Q: What does r2SCAN+rVV10 give for TaMo2Te5I (Pmmn)?
A: The magnetic moment is 0.0 μ_B/atom.

Q: What does r2SCAN+D4 give for Al$_5$Ta$_{24}$Se$_{49}$ (Cm) (remark: the magnetic order is undecided)?
A: The magnetic moment is 0.0 μ_B/atom.

Task: estimate the r2SCAN result for dicopper oxide (I4/mmm).
Answer: magnetic moment 0.0 μ_B/atom

Task: estimate the r2SCAN+rVV10 result for SrCaTeSe (R3m).
Answer: magnetic moment 0.0 μ_B/atom

Task: estimate the r2SCAN result for Y2Si3O3N4 (P-421m).
Answer: magnetic moment 0.0 μ_B/atom

Q: What does r2SCAN+rVV10 give for MgGe2Te3 (P-3m1)?
A: The magnetic moment is 0.0 μ_B/atom.

Q: What does r2SCAN give for RbLa$_3$Hf$_4$Sb$_2$Te$_2$O$_{24}$ (P$\bar{3}$)?
A: The magnetic moment is 0.0 μ_B/atom.

Task: estimate the r2SCAN+rVV10 result for Ag$_5$Bi$_4$S$_9$ (I4/mmm).
Answer: magnetic moment 0.0 μ_B/atom

Q: What does HSE06+D3 give for Hg$_3$Al$_2$Sn$_6$I$_{16}$Cl$_8$ (P$\bar{1}$)?
A: The magnetic moment is 0.0 μ_B/atom.

Task: estimate the r2SCAN result for YBiO$_3$ (P4/nmm).
Answer: magnetic moment 0.0 μ_B/atom

Q: What does r2SCAN give for MgAu$_2$Ga (P6$_3$/mmc)?
A: The magnetic moment is 0.0 μ_B/atom.

Q: What does HSE06 give for RbK2Li3Cu3(PO4)3 (#1)?
A: The magnetic moment is 0.0 μ_B/atom.

Task: estimate the r2SCAN result for Sc2NiSb2 (P-4m2).
Answer: magnetic moment 0.0 μ_B/atom

Task: estimate the r2SCAN result for Pt$_4$AgAu (Cm) (remark: the magnetic order is undecided).
Answer: magnetic moment 0.1 μ_B/atom

Q: What does r2SCAN give for PaRu$_3$ (Pm$\bar{3}$m)?
A: The magnetic moment is 0.0 μ_B/atom.

Task: estimate the r2SCAN result for ordered Hf$_{0.5}$Ti$_{0.5}$C (R$\bar{3}$m).
Answer: magnetic moment 0.0 μ_B/atom